{"compound": "TaMoRuPt", "space_group": "Ama2", "method": "HSEsol+SOC", "V/N [Å³/atom]": 15.1}
{"compound": "GaAlAsSb", "space_group": "R3m", "method": "PBEsol0", "theoretical minimum vertical band gap [eV]": 1.116}